DFT results

[PET-MAD-S 1.6 (machine-learned potential)] AuIn [P21/m]: Voigt–Reuss–Hill shear modulus = 18.19 GPa, E_VRH = 50.48 GPa, VRH Poisson's ratio = 0.388, isotropic aggregate VP = 2.853 km/s, aggregate shear-wave velocity VS = 1.223 km/s, Debye temperature from elastic wave velocities = 148.5 K
[PBEsol] Ba3Bi2 [R-3c]: Voigt–Reuss–Hill shear modulus = 5.73 GPa, E_VRH = 15.78 GPa, elastic stiffness coefficient c11 = 32.73 GPa, elastic stiffness coefficient c12 = 21.40 GPa, elastic stiffness coefficient c13 = 17.35 GPa
[SevenNet-l3i5 (machine-learned potential)] BaNiGe₃ (barium nickel germanide) [I4mm]: Voigt–Reuss–Hill shear modulus = 21.92 GPa, E_VRH = 58.56 GPa, elastic stiffness coefficient c11 = 91.05 GPa, elastic stiffness coefficient c12 = 50.90 GPa, elastic stiffness coefficient c13 = 43.22 GPa, elastic stiffness coefficient c33 = 80.95 GPa
[SevenNet-0 (machine-learned potential)] BaZn₂O₃ (barium zinc oxide) [Immm]: Voigt–Reuss–Hill shear modulus = 43.14 GPa, E_VRH = 114.4 GPa, VRH Poisson's ratio = 0.326, isotropic aggregate VP = 5.141 km/s, aggregate shear-wave velocity VS = 2.614 km/s, Debye temperature from elastic wave velocities = 363.1 K
[SevenNet-0 (machine-learned potential)] Co₃CuIn₂ intermetallic [P3m1]: Voigt–Reuss–Hill shear modulus = 36.23 GPa, E_VRH = 100.3 GPa, elastic stiffness coefficient c11 = 212.1 GPa, elastic stiffness coefficient c12 = 161.5 GPa, elastic stiffness coefficient c13 = 92.04 GPa, elastic stiffness coefficient c33 = 198.0 GPa
[r2SCAN] Ba₅As₂OSe [P4/mmm]: Voigt–Reuss–Hill shear modulus = 23.14 GPa, E_VRH = 58.12 GPa, elastic stiffness coefficient c11 = 81.02 GPa, elastic stiffness coefficient c12 = 18.14 GPa, elastic stiffness coefficient c13 = 20.78 GPa
[SevenNet-l3i5 (machine-learned potential)] CuCo₄Ni₃ intermetallic [C2/m]: Voigt–Reuss–Hill shear modulus = 92.44 GPa, E_VRH = 242.8 GPa, VRH Poisson's ratio = 0.314, isotropic aggregate VP = 6.125 km/s, aggregate shear-wave velocity VS = 3.192 km/s, Debye temperature from elastic wave velocities = 479.9 K
[PET-OMat-S (machine-learned potential)] Hf₃Nb₃Pt₂ intermetallic [Pmm2]: Voigt–Reuss–Hill shear modulus = 68.63 GPa, E_VRH = 181.2 GPa, VRH Poisson's ratio = 0.320, isotropic aggregate VP = 4.392 km/s, aggregate shear-wave velocity VS = 2.260 km/s, Debye temperature from elastic wave velocities = 284.4 K
[PET-MAD-S 1.6 (machine-learned potential)] BaSrPb₂Te₄ (barium strontium lead telluride) [P2/m]: Voigt–Reuss–Hill shear modulus = 20.73 GPa, E_VRH = 52.13 GPa, VRH Poisson's ratio = 0.258, isotropic aggregate VP = 3.163 km/s, aggregate shear-wave velocity VS = 1.807 km/s, Debye temperature from elastic wave velocities = 178.4 K
[MACE-MPA-0 (machine-learned potential)] Cs2MoOCl5 [I4mm]: Voigt–Reuss–Hill shear modulus = 2.97 GPa, E_VRH = 7.91 GPa, elastic stiffness coefficient c11 = 7.71 GPa, elastic stiffness coefficient c12 = 4.96 GPa, elastic stiffness coefficient c13 = 9.32 GPa, elastic stiffness coefficient c33 = 27.37 GPa
[PET-MAD-S 1.6 (machine-learned potential)] Ti₂CuAl intermetallic [P2₁/m]: Voigt–Reuss–Hill shear modulus = 51.29 GPa, E_VRH = 133.0 GPa, VRH Poisson's ratio = 0.296, isotropic aggregate VP = 5.898 km/s, aggregate shear-wave velocity VS = 3.175 km/s, Debye temperature from elastic wave velocities = 426.1 K
[MACE-MPA-0 (machine-learned potential)] Au₂Cu₃NiBi₂ intermetallic [Amm2]: Voigt–Reuss–Hill shear modulus = 18.86 GPa, E_VRH = 52.59 GPa, VRH Poisson's ratio = 0.394, isotropic aggregate VP = 2.987 km/s, aggregate shear-wave velocity VS = 1.250 km/s, Debye temperature from elastic wave velocities = 159.9 K